With LC-ωPBE-D3(BJ)/SMD//B3LYP-D4, we obtain for Ge-Si oxidation in Ge(OH)₃-SiH₃ (cluster model for SiGe) by peroxyethanoic acid with added HF, aqueous (1 mol dm⁻³ preassociated etchant, 3 further water molecules treated explicitly, oxidation in more than one elementary step) (remark: this method missed its lab check; in ωB97M-V/SMD it lies below a neighboring minimum, so is no barrier from that side) a free energy of the third activated complex (H transfer) relative to the sum of the individual reactant free energies at 25 °C of 45.2 kJ mol⁻¹ and a Gibbs energy of the sixth transition state relative to the separated reactants, H transfer, 25 °C of 13.0 kJ mol⁻¹.
Calculations on the reaction of HF with AlCl₂(H₂O)–PH₂ (model compound for AlP) that cleaves the Al–P linkage in aqueous solution (3 extra explicit H2O, [etchant] = 1 M, incoming ligand coordinates to the metal first) with r2SCAN-D4/SMD//B3LYP-D4 (remark: this method missed its lab check; in ωB97M-V/SMD it lies below a neighboring minimum, so is no barrier from that side; includes the metal's uptake of water; the metal may hold too few waters) yield a ΔG(TS3, Al–P cleavage) vs. separated reactants at 25 °C of -99.5 kJ mol⁻¹.
With ωB97M-V/SMD//B3LYP-D4, we obtain for Si–Si hydrolysis of SiH(SiH₃)F-SiH₃ (silicon cluster model, aqueous, H₃PO₄-assisted) (3 extra explicit H2O, [etchant] = 1 M, associative pathway) (remark: this method missed its lab check; in ωB97M-V/SMD it lies below a neighboring minimum, so is no barrier from that side) a G_rel of the 3rd TS (3 H transfers, T = 25 °C, separated reactants as reference) of 101.5 kJ mol⁻¹.
With ωB97M-V/SMD//B3LYP-D4, we obtain for the breaking of the Si-N bond of the SiN_x model cluster Si(NHSiH₃)₂(OH)-NHSiH₃ by the H₃PO₄/H₃O⁺ pair in water (3 more waters included explicitly, 1 mol dm⁻³ etchant with its components already associated, proceeds associatively) (remark: this method missed its lab check) a ΔG(TS3, Si–N cleavage) vs. separated reactants at 25 °C of 10.2 kJ mol⁻¹ and a ΔG of the product complex vs. separated reactants (25 °C) of -27.8 kJ mol⁻¹.
Calculations on the cleavage of the Si-N bond in Si(OH)₃-NHSiH₃ (a Si3N4 model cluster) by aqueous F⁻ (4 extra explicit H2O, [etchant] = 1 M, associative pathway) with ωB97M-V/SMD//B3LYP-D4 (remark: this method missed its lab check; in ωB97M-V/SMD it lies below a neighboring minimum, so is no barrier from that side) yield a free energy of the third activated complex (H transfer) relative to the sum of the individual reactant free energies at 25 °C of 47.5 kJ mol⁻¹ and a ΔG(TS4) vs. separated reactants (Si–N cleavage, 25 °C) of 28.9 kJ mol⁻¹.
Calculations on the aqueous HO₂⁻ etch step that breaks the Sn-O bond of the SnO₂ model cluster Sn(OH)₃-OSn(OH)₃ but not the etchant's O-O bond (3 extra explicit H2O, [etchant] = 1 M, incoming ligand coordinates to the metal first) with LC-ωPBE-D3(BJ)/SMD//B3LYP-D4 (remark: this method missed its lab check; no saddle was found, so a constrained structure stands in for it; includes the metal's uptake of water; the metal may hold too few waters; forms with a further bridge, which can be much lower, were left out) yield a ΔG(TS3, Sn–O cleavage) vs. separated reactants at 25 °C of -96.0 kJ mol⁻¹.
Calculations on HF₂⁻-mediated Hf–O bond scission in the HfO₂ model cluster Hf(OH)₃-OHf(OH)₃ in water (2 extra explicit H2O, [etchant] = 1 M, incoming ligand coordinates to the metal first) with ωB97M-V/C-PCM//B3LYP-D4 (remark: this method missed its lab check; includes the metal's uptake of water; the metal may hold too few waters; forms with a further bridge, which can be much lower, were left out) yield a free energy of the Hf–F bond-forming transition state TS3 relative to the isolated reactants at 25 °C of -145.4 kJ mol⁻¹.
With LC-ωPBE-D3(BJ)/SMD//B3LYP-D4, we obtain for the reaction of H₃PO₄ with SiF₃–N(CH₃)₂ (model compound for SiCN) that cleaves the Si–N linkage in aqueous solution (3 extra explicit H2O, [etchant] = 1 M, associative pathway) (remark: this method missed its lab check; in ωB97M-V/SMD it lies below a neighboring minimum, so is no barrier from that side) a free energy of the third activated complex (H transfer) relative to the sum of the individual reactant free energies at 25 °C of -68.2 kJ mol⁻¹.
With PBE0-D3(BJ)/SMD//B3LYP-D4, we obtain for F⁻-induced Si-O bond rupture with NH₄⁺ present in the Si(OSiH₃)₂(OH)-OH cluster model of SiO₂ in aqueous media (3 more waters included explicitly, 1 mol dm⁻³ etchant with its components already associated, proceeds associatively) (remark: this method missed its lab check) a ΔG(isolated reactants → TS3) at 25 °C with Si-O bond breaking and H transfer in TS3 of 63.3 kJ mol⁻¹ and a ΔG of the product complex vs. separated reactants (25 °C) of 15.5 kJ mol⁻¹.
Calculations on NH₃-promoted hydrolytic Si-H bond rupture in the SiH(GeH₃)₂-H cluster of SiGe in water (3 extra explicit H2O, [etchant] = 1 M, associative pathway) with LC-ωPBE-D3(BJ)/SMD//B3LYP-D4 (remark: this method missed its lab check; in ωB97M-V/SMD it lies below a neighboring minimum, so is no barrier from that side) yield a free energy of the third activated complex (H transfer) relative to the sum of the individual reactant free energies at 25 °C of 97.6 kJ mol⁻¹.
Calculations on HF₂⁻-mediated Si–O bond scission in the SiO₂ model cluster Si(OSiH₃)F₂-OSiH₃ in water (2 extra explicit H2O, [etchant] = 1 M, associative pathway) with r2SCAN-D4/SMD//B3LYP-D4 (remark: this method missed its lab check; in ωB97M-V/SMD it lies below a neighboring minimum, so is no barrier from that side) yield a free energy of the third activated complex (H transfer) relative to the sum of the individual reactant free energies at 25 °C of 5.5 kJ mol⁻¹.
With PBE0-D3(BJ)/SMD//B3LYP-D4, we obtain for the reaction of H₃PO₄ with Ti(OH)₂F–OTi(OH)₃ (model compound for TiO₂) that cleaves the Ti–O linkage in aqueous solution (3 extra explicit H2O, [etchant] = 1 M, incoming ligand coordinates to the metal first) (remark: this method missed its lab check; the vibrations don't confirm a saddle; includes the metal's uptake of water; the metal may hold too few waters; forms with a further bridge, which can be much lower, were left out) a ΔG(TS3, Ti–O cleavage) vs. separated reactants at 25 °C of 10.1 kJ mol⁻¹.
Calculations on the wet chemical oxidation of the Ge-Si bond in SiGe (cluster model Ge(SiH₃)₂(OH)-SiH₃) by aqueous H₂O₂ (1 M etchant, +3 explicit H2O, multi-step oxidation) with ωB97M-V/C-PCM//B3LYP-D4 (remark: this method missed its lab check; no saddle was found, so a constrained structure stands in for it) yield a ΔG(TS3, Ge–Si cleavage) vs. separated reactants at 25 °C of 53.2 kJ mol⁻¹.
Calculations on Si-H cleavage by NH₂O⁻(aq) in Si(OH)₃-H (3 extra explicit H2O, [etchant] = 1 M, associative pathway) with PBE0-D3(BJ)/SMD//B3LYP-D4 (remark: this method missed its lab check; in ωB97M-V/SMD it lies below a neighboring minimum, so is no barrier from that side) yield a free energy of the third activated complex (H transfer) relative to the sum of the individual reactant free energies at 25 °C of 5.2 kJ mol⁻¹.
Calculations on the reaction of H₃PO₄ with Si(OSiH₃)(OH)₂–OSiH₃ (model compound for SiO₂) that cleaves the Si–O linkage in aqueous solution (2 extra explicit H2O, [etchant] = 1 M, associative pathway) with ωB97M-V/SMD//B3LYP-D4 (remark: this method missed its lab check; in ωB97M-V/SMD it lies below a neighboring minimum, so is no barrier from that side) yield a ΔG(TS3, Si–O cleavage) vs. separated reactants at 25 °C of 58.7 kJ mol⁻¹.
With ωB97M-V/C-PCM//B3LYP-D4, we obtain for Ge–O bond scission in Ge(OGeH₃)₂(OH)-OGeH₃, a molecular model of GeO₂, via acidic hydrolysis with H₃O⁺ in water (3 extra explicit H2O, [etchant] = 1 M, associative pathway) (remark: this method missed its lab check; probably too high, as the hydronium must stay beside the bond) a ΔG(TS3, Ge–O cleavage) vs. separated reactants at 25 °C of 45.7 kJ mol⁻¹ and a ΔG of the product complex vs. separated reactants (25 °C) of 38.1 kJ mol⁻¹.